Formula; Case; Theory; Remark; Result
amorphous Al₀.₆₂Y₀.₂₅Sr₀.₁₃O₁.₄₄; -; r²SCAN+rVV10; "a learned potential made the glass; this method failed its lab check; its conductivities tend to be low"; "Allen-Feldman thermal conductivity (100 K) 0.444 W/(m K); Allen-Feldman thermal conductivity (150 K) 0.634 W/(m K); Allen-Feldman thermal conductivity (200 K) 0.770 W/(m K); Allen-Feldman thermal conductivity (250 K) 0.868 W/(m K); Allen-Feldman thermal conductivity (400 K) 1.03 W/(m K); Allen-Feldman thermal conductivity (500 K) 1.08 W/(m K)"
amorphous Hf₀.₄₆Si₀.₃Zr₀.₁₅Y₀.₀₉O₁.₉₆; -; r²SCAN with HSE06's shift; a learned potential made the glass; "calculated Tauc gap 5.642 eV; refractive index at 633 nm 1.910"
amorphous Te₀.₈In₀.₁₂Ge₀.₀₈; -; r²SCAN+rVV10; a learned potential made the glass; "density 5.681 g/cm³; Young's modulus 21.811 GPa; mean coordination 2.737; mean bond length 2.816 Å; formation energy -0.029 eV/atom"
amorphous SiO₂-B₂O₃-Na₂O-Al₂O₃ (molar ratio 82.9:11.5:4.3:1.3); -; r²SCAN+rVV10; a learned potential made the glass; "harmonic heat capacity (100 K) 0.288 J/(g K); harmonic heat capacity (150 K) 0.438 J/(g K); harmonic heat capacity (200 K) 0.566 J/(g K); harmonic heat capacity (250 K) 0.674 J/(g K); harmonic heat capacity (300 K) 0.767 J/(g K); harmonic heat capacity (400 K) 0.912 J/(g K)"
amorphous O-Zr-Al (18.2 at.% Zr and 18.2 at.% Al, balance O); Mn_Zr, ⟨…⟩ over sites; r2SCAN meta-GGA; "the same calculation in HSE06 failed its lab check; a learned potential made the glass"; "transition level above valence band (+1/0) 0.15 eV; transition level above valence band (0/-1) 1.27 eV; transition level above valence band (-1/-2) 2.51 eV; transition level above valence band (+1/-1) 0.71 eV"
amorphous Ge24Se65S11; -; r²SCAN with HSE06's shift; a learned potential made the glass; refractive index at 1550 nm 2.408
amorphous C₄H (mass density 2.340 g cm⁻³); -; r²SCAN+rVV10; a learned potential made the glass; pressure 5.0 GPa
amorphous In₀.₅₇Mg₀.₃Al₀.₁₃O₁.₃₅; -; r²SCAN+rVV10; "a learned potential made the glass; this method failed its lab check; its conductivities tend to be low"; Allen-Feldman thermal conductivity (600 K) 0.931 W/(m K)
amorphous Ti₀.₄₈Al₀.₄Hf₀.₁₂O₁.₈; -; r²SCAN+rVV10; "a learned potential made the glass; this method failed its lab check; its conductivities tend to be low"; "Allen-Feldman thermal conductivity at 300 K 1.15 W/(m K); thermal diffusivity at 300 K 0.449 mm²/s"
amorphous B₀.₆₅Na₀.₃₅O₁.₁₅; -; r²SCAN+rVV10; a learned potential made the glass; "mean Born charge (B) 2.06 e; mean Born charge (Na) 1.08 e; mean Born charge (O) -1.49 e"
amorphous silicon yttrium oxynitride (Si₀.₇₂Y₀.₂₈O₀.₈₉₂N₀.₆₄₆); -; r²SCAN+rVV10; a learned potential made the glass; "density 3.522 g/cm³; Young's modulus 132.677 GPa; mean coordination of the cations 4.703; mean bond length 1.957 Å; formation energy -2.368 eV/atom"
amorphous Se₀.₄₄Te₀.₃₈As₀.₁₈; -; r2SCAN meta-GGA; a learned potential made the glass; static dielectric constant 19.996
amorphous Zn54Sn46 oxide; -; r²SCAN+rVV10; "a learned potential made the glass; this method failed its lab check; its conductivities tend to be low"; "Allen-Feldman thermal conductivity (100 K) 0.457 W/(m K); Allen-Feldman thermal conductivity (150 K) 0.605 W/(m K); Allen-Feldman thermal conductivity (200 K) 0.707 W/(m K); Allen-Feldman thermal conductivity (250 K) 0.778 W/(m K); Allen-Feldman thermal conductivity (400 K) 0.886 W/(m K); Allen-Feldman thermal conductivity (500 K) 0.918 W/(m K)"
amorphous silicon zirconium oxynitride (Si₀.₇₅Zr₀.₂₅O₀.₄₄₄N₁.₀₃₇); -; r²SCAN with HSE06's shift; a learned potential made the glass; "calculated Tauc gap 3.610 eV; refractive index at 633 nm 2.118"
amorphous Si4O5N2; F on N's site, mean over sites, Fermi level at the valence band's top, against F2 molecules and N2 molecules; r2SCAN meta-GGA; "the same calculation in HSE06 failed its lab check in oxides; a learned potential made the glass; a lower structure may be missing"; "formation energy (charge +2) -2.14 eV; formation energy (charge +1) -0.78 eV; formation energy (charge 0) -0.41 eV; formation energy (charge -1) 3.38 eV"
amorphous Se₀.₆₁As₀.₂₂Te₀.₁₇; -; r²SCAN+rVV10; "a learned potential made the glass; this method failed its lab check; its conductivities tend to be low"; "Allen-Feldman thermal conductivity at 300 K 0.139 W/(m K); thermal diffusivity at 300 K 0.107 mm²/s"